At the PBEsol+DMFT level, TiPtS3Te in P3m1 shows a calculated band gap of 0.00 eV.

According to r2SCAN+rVV10, gallium(III) telluride (Ga$_{2}$Te$_{3}$) in R$\bar{3}$m has a density of states within about 0.2 eV of the Fermi level of 0.336 states/eV per atom.

According to HSE06 hybrid DFT, Ti2PtAl3 in R-3m has an elastic constant C44 of 105.5 GPa, a Poisson's ratio (Hill average) of 0.226, a longitudinal speed of sound in a polycrystal of 6.578 km/s, a transverse speed of sound in a polycrystal of 3.915 km/s and an elastic Debye temperature of 517.5 K.

At the PET-MAD-S 1.6+D3(BJ) (machine-learned potential) level, Y2CBr2 in R-3m shows a lowest optical phonon at the zone centre (negative if imaginary) of 80.81 cm⁻¹.

At the SOGGA level, BaAu2Sn2 in I4/mmm shows a lowest optical phonon at the zone centre (negative if imaginary) of 46.88 cm⁻¹.

At the HSE06 hybrid DFT level, RhPtSi in F$\bar{4}$3m shows a calculated band gap of 0.00 eV.

At the DFT (PBEsol) level, lutetium niobate (LuNbO$_{4}$) in Cmc2$_{1}$ shows a hole mass (harmonic mean over directions) of 1.877 m_e, a shear modulus (Hill average) of 60.63 GPa, a Young's modulus (Hill average) of 151.8 GPa, a Poisson's ratio (Hill average) of 0.252 and a longitudinal speed of sound in a polycrystal of 5.074 km/s.

At the r2SCAN meta-GGA level, cesium hexafluorozirconate (Cs$_{2}$ZrF$_{6}$) in P$\bar{3}$m1 (lattice parameters set to Cs$_{2}$TiF$_{6}$ values) shows a calculated band gap of 7.65 eV.

According to AM05, ordered Sr$_{0.75}$Ca$_{0.25}$Sb$_{2}$ in Cm has a calculated band gap of 0.00 eV.

According to SCAN+rVV10, BiSb3STe5 in R3m has an energy of formation of -0.12 eV per atom.

At the r2SCAN meta-GGA level, NbGa in Cmcm (-0.5% biaxial strain parallel to (010)) (remark: without LO-TO splitting) shows a top optical phonon of 304 cm⁻¹.

According to MACE-MPA-0 (machine-learned potential), Mg$_{3}$Mn$_{2}$HgTe$_{6}$ in P3m1 (remark: not the ground state; without LO-TO splitting) has a top optical phonon of 252 cm⁻¹.

According to DFT (PBEsol), LaAuS$_{2}$ in P2$_{1}$/m (uniaxial strain ε = +1.2% along [100]) has a longest distance from La to its first shell of neighbours of 2.887 Å and a mean transverse strain of -0.314 %.

At the PBEsol+DMFT level, delafossite PdCoO2 in R-3m (+1.6% biaxial strain in the (10-10) plane, other dimensions held) shows a largest lasting moment of a d shell in the paramagnet of 0.105 μB, a largest instantaneous moment of a d shell of 1.045 μB and a mass enhancement of the quasiparticles of 1.286.

At the HSE06 hybrid DFT level, Zr$_{4}$B$_{2}$SnGe in P$\bar{6}$m2 shows a calculated band gap of 0.00 eV.

At the DFT-LDA level, K$_{2}$H$_{2}$S in C2/c (remark: doubtful) shows a hole mass (harmonic mean over directions) of 2.661 m_e.

According to r2SCAN meta-GGA, Sc2TeSe in R3m has an energy of formation of -1.59 eV per atom.

At the HSE06 hybrid DFT level, Cd5ZnSSe5 in R3 shows a volume of 27.4 Å³ per atom.

According to r2SCAN meta-GGA, Ca$_{2}$Mg$_{3}$Pd$_{2}$ in C2/m (+2% biaxial strain parallel to (001)) has a lattice constant a of 10.80 Å, a lattice constant b of 4.379 Å, a lattice constant c of 7.577 Å, a density of 3.732 g/cm³, a mean distance to the nearest neighbour of 2.834 Å and a shortest distance from Ca to its first shell of neighbours of 3.056 Å.

At the r2SCAN meta-GGA level, Mg$_{2}$Cd$_{3}$ZnSe$_{6}$ in C222 shows an energy of formation of -1.00 eV per atom.

According to DFT (PBEsol), Cd$_{3}$Al$_{2}$GaSb$_{3}$Te$_{3}$ in Cm (remark: doubtful) has a mean electronic relative permittivity of 11.65 and a long-wavelength refractive index (mean over directions) of 3.413.

At the r2SCAN meta-GGA level, BeZn$_{5}$SSe$_{5}$ in Pm (pressurized to 1 GPa) (remark: without LO-TO splitting) shows a top optical phonon of 482 cm⁻¹.

At the DFT-LDA level, ZnPbP$_{2}$ in I$\bar{4}$2d shows an energy of formation of -0.03 eV per atom.

According to HSE06 hybrid DFT, Y2ScInN4 in P4mm (-2% biaxial strain in the (001) plane) has a calculated band gap of 1.43 eV.

At the r2SCAN+SOC level, ordered Sr$_{0.5}$Ca$_{0.5}$Br$_{2}$ in Cmmm shows a volume of 36.5 Å³ per atom.

According to r2SCAN+D3(BJ), InSiTe3 in P-31m (+2.4% biaxial strain in the (0001) plane, other dimensions held) (remark: without LO-TO splitting) has a top optical phonon of 485 cm⁻¹.

According to GW (G0W0 from HSE06), HfZr2SSe5 in Cm has a calculated band gap of 1.46 eV.

According to DFT (PBEsol), ordered Ba$_{2.5}$Sr$_{0.5}$Zn in I4/mmm has a calculated band gap of 0.00 eV.

At the optB88-vdW level, HfSi$_{6}$C$_{2}$Ge$_{5}$ in R3m (remark: doubtful: it includes the strain energy of another functional's geometry) shows an energy of formation of 0.16 eV per atom.

At the HSE12 level, Ni$_{2}$AuSn$_{2}$ in P3m1 (pressurized to 3 GPa) shows a density of states within about 0.2 eV of the Fermi level of 0.262 states/eV per atom.

At the r2SCAN+D3(BJ) level, GaAl$_{4}$P$_{4}$N in P1 (remark: doubtful: it includes the strain energy of another functional's geometry) shows an energy of mixing from GaAl4P5 and GaAl4N5 in the I-4 structure of 95.52 meV/atom.

At the DFT (PBEsol) level, LaNi$_{2}$Ge$_{2}$ in I4/mmm shows a volume of 16.9 Å³ per atom.